Simulation summary

At the r²SCAN level, zirconium monosilicide in Cmmm (lattice fixed to that of TiSi) shows a DOS within ~0.2 eV of E$_{F}$ of 0.312 states/eV per atom, a ⟨v$_{F}$⟩ of 8.086 10⁵ m/s, a Hill shear modulus of 107.3 GPa, a polycrystalline Young's modulus (Hill) of 283.3 GPa, an isotropic Poisson ratio (VRH) of 0.320 and a polycrystalline longitudinal elastic wave velocity v$_{l}$ of 7.680 km s⁻¹.
At the vdW-DF-C09 level, AgS$_{2}$Te in Pmn2$_{1}$ (under 3 GPa) shows a DOS within ~0.2 eV of E$_{F}$ of 0.240 states/eV per atom.